formula & symmetry & system & functional & remark & result \\
\hline
YHf$_{3}$N$_{4}$ & Pm-3m & (310)-oriented surface & r2SCAN+rVV10 & - & surface energy 2.20 J/m² \\
Li$_{2}$PbO$_{3}$ & C2/c & - & r2SCAN & no self-trapped carrier was found & electron self-trapping energy 0.00 eV; self-trapping energy of an electron on a metal or metalloid 0.00 eV \\
ordered MoTe$_{1.5}$Se$_{0.5}$ & P6$_{3}$/mmc & - & DD-RSH-CAM with spin-orbit coupling & - & theoretical band gap 1.11 eV \\
PtGeSb & Pbca & - & r2SCAN & - & volume 20.3 Å³ per atom \\
Ti$_{2}$ZnC & P6$_{3}$/mmc & - & LDA & - & net moment 0.00 μB per atom \\
Hf$_{3}$GaC$_{2}$ & P6$_{3}$/mmc & - & PBEsol & - & bulk modulus 169 GPa \\
Nd$_{5}$GeS$_{4}$ & I4/m & - & r2SCAN+rVV10 & - & shear modulus 50 GPa; Young's modulus 126 GPa \\
Mg3CdSe4 & P-43m & neutral Cd vacancy & r2SCAN+rVV10 & - & change of the net moment by a vacancy 2 μB \\